monoclinic HfO2 (space group P21/c), Lu on Hf's site next to W on Hf's site, in its lowest form at each charge by DD-r2SCAN (remark: not checked against measurements) => Ω_rel at q = 0 0.4 Å³
gas-phase dissociative electron attachment e⁻ + CrCp(OH) → Cr(OH)⁻ + Cp by r2SCAN-D4//ωB97X-D3(BJ) (remark: not checked against measurements) => reaction threshold energy from thermochemistry at 0 K 2.58 eV
reaction Ir(C2H4)2(acac)* + H* → Ir(C2H4)2* + Hacac* on Ir(100), Hacac: acetylacetone (enol), acac: acetylacetonate by harmonic transition-state theory on optB88-vdW//rev-vdW-DF2 (remark: the same calculation in rev-vdW-DF2 missed its lab check on barriers; the saddle is only one stage's, and another may be higher; DFT didn't follow the whole path; an earlier saddle may be higher) => log10 of the forward reaction rate per site in s⁻¹ at unit coverages and 200 °C 2.9, log10 of the forward reaction rate per site in s⁻¹ at unit coverages and 300 °C 4.7, log10 of the forward reaction rate per site in s⁻¹ at unit coverages and 400 °C 5.9
intermediate formed when HfH(CH3O)3 undergoes gas-phase ligand exchange with BH3 to yield HfH2(CH3O)2 and BH2OCH3, spin singlet, original and newly formed bonds coexisting by ωB97M-V//ωB97X-D3(BJ) (remark: not checked against measurements) => ΔH_298 with respect to the isolated reactants -124.6 kJ/mol
Zn4SeS3 (space group P-43m), Ge on S's site, an ordered alloy by DFT-HSE06 => dNN(Ge–S) at q = +4 2.45 Å, magnitude of the Ge displacement from its lattice site for defect charge +4 1.77 Å, dNN(Ge–Zn) at q = +1 2.50 Å, magnitude of the Ge displacement from its lattice site for defect charge +1 0.14 Å, dNN(Ge–Zn) at q = 0 2.46 Å, magnitude of the Ge displacement from its lattice site for defect charge 0 0.00 Å
low quartz (silica), S-Al pair (S_O–Al_Si), defect charge of +3 by DFT-r2SCAN (remark: such values missed their lab check) => O 1s initial-state CLS (binding-energy scale, perfect-crystal reference) of one atom at a distance of 4.2 Å from the defect centre 3.03 eV, Si 2p initial-state CLS (binding-energy scale, perfect-crystal reference) of one atom at a distance of 4.5 Å from the defect centre 3.44 eV
aqueous HF-mediated cleavage of B-O in [B(OH)3-OSiH3]⁻, a cluster mimicking borosilicate glass, 3 additional explicit water molecules, 1 M etchant, dissociative pathway by ωB97M-V/SMD//B3LYP-D4 (remark: this method missed its lab check) => gas-phase electronic component of the free-energy barrier at 25 °C 69.0 kJ/mol, continuum solvation correction ΔΔG_solv to the free-energy barrier at 25 °C -35.4 kJ/mol, contribution of the zero-point energy change to the free energy of activation at 25 °C -4.1 kJ/mol, ΔH‡_thermal (25 °C, excl. ZPE) -0.9 kJ/mol, entropic contribution (−TΔS‡) to the Gibbs free energy of activation at 25 °C 4.2 kJ/mol
the reaction AlH2(dmap)* → AlH(dmap)* + H* on Ni(111), dmap: 1-dimethylamino-2-propoxide by RPBE//rev-vdW-DF2 (remark: this method puts whole depositions too far uphill) => reaction energy with each species adsorbed separately 0.54 eV
additional gold atom in the amorphous HfO2 matrix, Fermi energy at midgap by HSE06 on r2SCAN geometries (remark: not checked against measurements; a learned potential made the glass) => equilibrium charge state 1 e
cadmium telluride (space group No. 216), Te-site N at the 30° Cd-core Shockley partial, Burgers vector 1/6⟨112⟩, line along ⟨110⟩, glide plane (111), core structure: glide set, unreconstructed, one defect per 18.5 Å of line by DFT-r2SCAN => nearest-neighbour distance of N in the bulk, charge state -1 2.19 Å, Löwdin charge of N in the bulk, charge state -1 -1.52 e
β-Si3N4(0001) with NH2 and NH coverages of 6.0 and 6.0 nm⁻², etch step (*N)2(*NH)HfF + HF(g) → (*N)2HfF2···*NH2 (HF adding across the Hf-N back bond (to *NH); Hf in place of the reacting Si atom; the site also has a dative bond to *NH), 1.50 nm² slab model by r2SCAN+rVV10 (remark: this method missed its lab check on barriers) => activation energy Ea with respect to the adsorbed reactant state 0.66 eV, relative TS energy (separated reactants = 0) -0.16 eV, back-reaction barrier 1.58 eV, overall activation barrier ΔE‡ (largest uphill difference between any state and a subsequent one) 0.66 eV
Co2Si (space group Pnma), randomly placed Co vacancies, 12.0 per 100 lattice sites, or 18% of the Co sites, begun with parallel moments by DFT-PBEsol (remark: any ferromagnetism of this host is weak, and may not be real; a cell changed shape, which a film might not allow) => site-averaged absolute magnetic moment 0.08 Bohr magnetons, largest absolute magnetic moment on any atom 0.70 Bohr magnetons
Ge(100)-(2×1), with one SH and one H on each dimer, and every SH on the same side of the row, gain peak (mostly the S-H stretch of weakly hydrogen-bonded SH bonded to Ge) in the infrared difference spectrum (after less before, reacting groups only, field normal to the surface, 20 cm-1 line width) of the step S-H* + Hf(NMe2)4 → S-Hf(NMe2)3* + HNMe2, 1.3 nm² cell by r2SCAN+rVV10 (remark: the product may have lower forms) => band position (harmonic approximation) 2495 cm⁻¹
reaction Ta((CH3)3CN)(N(CH3)2)3(NH3)* → Ta((CH3)3CN)(HN(CH3)2)(N(CH3)2)2(NH2)* on N-terminated ε-TaN(10-11) by rev-vdW-DF2 (remark: this method puts whole depositions too far uphill; a pose with a barely broken bond is lower) => reaction energy with each species adsorbed separately -0.65 eV
interstitial C at the (101) twin boundary of C54-TiSi2, 2.49 solutes/nm², a < b < c setting by PBEsol + Landauer transport (remark: the same calculation in r2SCAN missed its lab check on pure metals' clean boundaries; may not be converged) => ΔRA relative to the clean boundary 0.468 fΩ m², ASR (area-specific resistance) 1.44 fΩ m², mean reflection coefficient for electrons 48.0 %, G/A (Landauer) 0.3342 ×10¹⁵ S/m²
lone Hf adatom on stepped Pd(111) at the B step (triangular microfacet) by DFT-PBEsol (remark: the same calculation in r2SCAN+rVV10 missed its lab check on barriers; the adatom is metastable, as it's lower once it enters or rearranges the surface; the program warned about an electronic state) => upper-terrace diffusion barrier (hopping) 0.099 eV, interlayer hopping barrier Ea, upper step edge → lower terrace 1.291 eV, ESB for a descending hop (descent transition state relative to terrace transition state) 1.268 eV, interlayer diffusion barrier by the exchange (push-out) mechanism, from the upper step edge 0.010 eV, excess energy of the exchange-descent transition state over the terrace-diffusion transition state -0.013 eV
elementary step Al(CH2CHCH2)(C2H5)2* + * → Al(C2H5)2* + CH2CHCH2* on Al-terminated NiAl(100) by RPBE//rev-vdW-DF2 (remark: this method puts whole depositions too far uphill) => reaction energy with each species adsorbed separately -0.91 eV
the aqueous cleavage of the Hf-N bond of Hf(OH)3-NHHf(OH)3 (a cluster model of the oxidised surface of a nitride of Hf) by F⁻, 3 further explicit waters, etchant at 1 mol/L, a path on which the metal first binds the new group by ωB97M-V/C-PCM//B3LYP-D4 (remark: this method missed its lab check; includes the metal's uptake of water; the metal may hold too few waters; forms with a further bridge, which can be much lower, were left out) => Gibbs free energy of TS2 (Hf–N bond cleavage) relative to the separated reactants at 25 °C -187.9 kJ/mol
amorphous gallium-zinc oxide (2:1 Ga:Zn), Ga atom (bonded to 4 O; 3.23 Å from the defect) at an O vacancy holding two H (charge 0; as two H on metals; the missing O was bonded to 2 Ga and 2 Zn; nearest metals Zn at 1.7 Å, Ga at 2.0 Å, Ga at 2.2 Å, Zn at 2.4 Å and Zn at 3.5 Å) by HSE06 on r2SCAN geometries (remark: such values missed their lab check; a learned potential made the glass) => ⁷¹Ga quadrupole coupling C_Q (eQV_zz/h) 11.7 MHz
3C-SiC(001)-2×1, otherwise covered with H, reaction H(g) + NH2* → NH* + H2(g) (abstraction by a radical) at a surface Si atom, adjacent Si-H group, surface supercell of 1.52 nm² by RPBE//r2SCAN+rVV10 (remark: r2SCAN+rVV10 missed its lab check on barriers) => saddle-point energy relative to the separated reactants 0.28 eV, barrier for the back reaction of the adsorbed products 0.62 eV
reconstructed a-Al2O3 surface with OH, further modified with 5.4 HF per nm², recoil ejection of AlF2 from the surface, Al at z_top − 1.29 Å (z_top = highest atom), AlF2 kicked as one unit along the outward normal, bonded to the surface via 2 Al-O and 1 Al-F, A = 1.11 nm², T = 0 K by DFT-r2SCAN (remark: a learned potential made the glass) => avg. Bader charge (bonded O neighbors, pre-kick) -1.58 e
glassy CaMgSi2O6, reaction Mg-O + NH3 → Mg-NH2 + H-O of one molecule with one Mg-O bond, at one 2.19 Å bond picked as typical, with the attacked Mg bonded to 6 O, and the leaving O to 1 Si, 2 Mg and 1 Ca at angles of 93°, 113° and 138° to the bond by transition-state theory on r2SCAN+rVV10 (remark: not checked against measurements; a learned potential made the glass; other bonds change too; includes the molecule's move from another atom, where it may react more easily; no tunnelling or back reaction) => log₁₀ A (pre-exponential factor A in s⁻¹, with zero-point correction, 25 °C) 14.3, log₁₀ A (pre-exponential factor A in s⁻¹, with zero-point correction, 400 °C) 13.0, log₁₀ A (pre-exponential factor A in s⁻¹, with zero-point correction, 900 °C) 12.5
amorphous In-Zn oxide (In:Zn = 2:1), O atom (bonded to 3 In; to 4 In without the defect; 2.69 Å from the defect) at an O vacancy holding one H (charge -1; as H on metal; the missing O was bonded to 3 In; nearest metals In at 1.8 Å, In at 2.0 Å, In at 3.0 Å, In at 3.5 Å and Zn at 3.5 Å) by DFT-r2SCAN (remark: not checked against measurements; a learned potential made the glass; it may ionize in a larger cell; metals trap two of the electrons, and in HSE06 such forms are almost never as stable as charge +1; includes a lasting rearrangement of the glass; without the cell's charged background, about 0.2 eV higher per unit of positive charge; with the core hole its sign may differ) => O 1s BE shift (initial state only) vs. mean O BE of the defect-free film -0.36 eV, initial-state O 1s core-level binding energy shift relative to the same atom in the defect-free structure -0.31 eV
amorphous indium gallium zinc oxide with an atomic ratio of In:Ga:Zn = 1:4:1, H atom (of a hydroxyl; nearest O at 0.973 and 2.01 Å; its O has Ga at 1.87 Å (which has 4 O), In at 2.24 Å (6 O), Zn at 2.49 Å (4 O)) at interstitial H (charge +1; as a hydroxyl; nearest metals Ga at 2.3 Å, Ga at 2.6 Å, In at 2.7 Å, Zn at 3.0 Å and Ga at 3.2 Å) by DFT-r2SCAN (remark: such values missed their lab check, which had only other elements; a learned potential made the glass) => ²H quadrupolar coupling constant (C_Q) 0.270 MHz, electric-field-gradient (EFG) asymmetry η 0.07
anatase (titanium dioxide), N-F pair (N_O–F_O), charge +1, spin 1/2, about Cs symmetry, nucleus: Ti with 4 O at 1.81 to 1.98 Å, 1 N at 2.05 Å and 1 F at 2.12 Å, 2.05 Å from the atom with the most spin by DFT-HSE06 (remark: this charge is never the stable one) => principal value of A(⁴⁷Ti) with the smallest magnitude 4.08 MHz, intermediate-magnitude principal value of the ⁴⁷Ti hyperfine tensor 4.99 MHz, ⁴⁷Ti principal hyperfine coupling constant (largest in magnitude) 5.90 MHz, core-polarization contribution to the ⁴⁷Ti isotropic hyperfine coupling -0.17 MHz
reaction Al(CH3CH(CH2)CH3)2(Me-amd)* → Al(CH3CH(CH2)CH3)2* + Me-amd* on Al/Cu-terminated θ-CuAl2(101), Me-amd: N,N'-dimethylacetamidinate by r2SCAN+rVV10//rev-vdW-DF2 (remark: this method puts whole depositions too far uphill) => reaction energy with each species adsorbed separately 0.08 eV
aluminum (space group No. 225), vacancy-assisted La migration, substitutional on the Al site, paired with V_Al by optB86b-vdW on r2SCAN geometries (remark: not checked against measurements) => 3D migration barrier 0.60 eV, highest saddle-point energy for solute jumps, relative to the most stable solute–vacancy pair -0.01 eV, vacancy–solute binding energy, positive for attraction 0.62 eV
first transition state in the aqueous oxidation of the Ge-Si bond of Ge(SiH3)2(OH)-SiH3 (a cluster model of SiGe) by H2O2 with NH3, 3 further explicit waters, etchant at 1 mol/L, its parts already together, multistep oxidation; at this point: Si-O forms and H transfer by ωB97M-V/SMD//B3LYP-D4 => WBI of the Ge–Si bond to the leaving group 0.95, intrinsic atomic orbital (IAO) charge on the Ge center 0.31 e, leaving-silicon IAO charge 0.47 e
amorphous gallium-zinc oxide (5:1 Ga:Zn), Ga atom (bonded to 5 O; 4.00 Å from the defect) at an O vacancy (charge 0; the missing O was bonded to 3 Ga; nearest metals Ga at 1.5 Å, Ga at 1.6 Å, Ga at 2.1 Å, Ga at 3.6 Å and Ga at 3.7 Å) by DFT-r2SCAN (remark: such values missed their lab check; a learned potential made the glass) => ⁷¹Ga quadrupole coupling C_Q (eQV_zz/h) 12.7 MHz, electric-field-gradient (EFG) asymmetry η 0.60
gaseous CrOCl2, name: dichlorooxochromium by binary-encounter-Bethe (BEB) theory on G0W0 levels//ωB97X-D3(BJ) (remark: not checked against measurements) => electron-impact TICS at 100 eV 11.0 Å², electron-impact TICS at 200 eV 9.05 Å², electron-impact TICS at 500 eV 5.50 Å², electron-impact TICS at 1000 eV 3.38 Å²
InGaZnO4 (amorphous, low density, 4.75 g/cm³), hydroxyl's O at interstitial H (charge +1) by r2SCAN with half a core hole (remark: such values missed their lab check; a learned potential made the glass; some sites aren't minima in HSE06; some sites include a lasting rearrangement of the glass) => chemical shift of the O K-edge NEXAFS onset from the same atom's defect-free value, mean across 33 sites 2.19 eV, chemical shift of the O K absorption edge onset relative to the same atom with no defect (bottom of the range over 33 sites) 1.38 eV, change in onset energy of an atom's O K-edge absorption on introducing the defect, highest of 33 sites 3.21 eV, site-to-site variation in the shift of the oxygen K-edge onset (1σ, 33 sites) 0.44 eV, O K-edge onset shift relative to the same atom without the defect, averaged over the 4 sites bonded to 1 Ga and 1 Zn 1.95 eV, per-atom defect-induced shift of the O K-edge onset, averaged over the 4 O sites coordinated by 2 In 2.11 eV
Ga adatom on bare GaAs(110) by transition-state theory on rev-vdW-DF2 with r2SCAN+rVV10's prefactor (remark: the same calculation in r2SCAN+rVV10 missed its lab check on barriers) => site-to-site jump frequency per path along the easiest direction at 25 °C 1e+10 s⁻¹, site-to-site jump frequency per path along the easiest direction at 100 °C 2.8e+10 s⁻¹